| compound | symmetry | functional | result |
|---|---|---|---|
| dicalcium hexaborate | P2_1/c, monoclinic | r²SCAN | elastic constant (C46) 22.6 GPa |
| Bi2P2PdPt7 | I4/mmm, tetragonal | r²SCAN | mean Bader basin volume (Pd) 14.1 Å³; mean Bader basin volume (Pt) 19.3 Å³; mean Bader basin volume (Bi) 23.6 Å³; mean Bader basin volume (P) 14.6 Å³ |
| NaTlCdCl6 | P-31c | r2SCAN with spin–orbit coupling | valence spin splitting 0.00 meV; valence spin splitting coefficient α 0.00 eV Å; conduction spin splitting 0.00 meV; conduction spin splitting coefficient α 0.00 eV Å |
| Cr2O12P3 | R-3c, rhombohedral | r2SCAN+U | mean Bader charge (Cr) 2.24 e; mean Bader charge (P) 3.92 e; mean Bader charge (O) -1.35 e |
| Sb3As2 | R-3m | r2SCAN+rVV10 | nearest neighbours (Sb–As) 2.89 Å |
| NbCo2Ir | P4/mmm | r²SCAN | plasma frequency 4.54 eV; rms Fermi velocity 4.34 ×10⁵ m/s; resistivity times mean free path 11.4 ×10⁻¹⁶ Ω m²; lowest plasma frequency 4.52 eV; highest plasma frequency 4.55 eV; resistivity times mean free path along best axis 11.3 ×10⁻¹⁶ Ω m² |
| BCl2O3RbZn2 | R32, rhombohedral | r²SCAN | quadrupole coupling size (Cl) 19.1 MHz; highest NQR line (Cl) 9.56 MHz |
| BaCuP | P2_13, cubic | r²SCAN | mean Bader basin volume (Ba) 26.5 Å³; mean Bader basin volume (Cu) 17.0 Å³; mean Bader basin volume (P) 25.7 Å³ |
| Ca2Pt3Si4Zr | P-4m2, tetragonal | r²SCAN | colour CIELAB (L*) 78; colour CIELAB (a*) 0.00; colour CIELAB (b*) 3; colour CIELAB (C*) 3 |
| In2Ni2Sc | P4/nmm, tetragonal | r²SCAN | nearest neighbours (Ni–In) 2.47 Å; nearest neighbours (Sc–Ni) 2.92 Å |
| K2BaHg2Se4 | C2/m | r2SCAN+rVV10 | energy of formation -1.13 eV/atom |
| Zr4InC2S | P-6m2 | r²SCAN | shear modulus 103 GPa; Young's modulus 249 GPa; Poisson ratio 0.21; density 6.55 g/cm³; hydrostatic bulk modulus 144 GPa; universal anisotropy index 0.01 |
| NaMnPaS4 | Imma | r²SCAN | nearest neighbours (Mn–S) 2.57 Å; nearest neighbours (Pa–S) 2.60 Å; nearest neighbours (Na–S) 2.67 Å |
| AgAuBaSb2 | I-4m2, tetragonal | r2SCAN+rVV10 | density 8.45 g/cm³ |
| MgN5O2P3Sr | P2_1/c, monoclinic | r²SCAN | gap slope with pressure 40.3 meV/GPa; calculated gap slope with log volume -4.21 eV; calculated least direct gap slope with log volume -4.21 eV; hydrostatic bulk modulus 104 GPa |
| Al3Ti2Zn | Cmmm, orthorhombic | r²SCAN | volume 15.5 Å³/atom |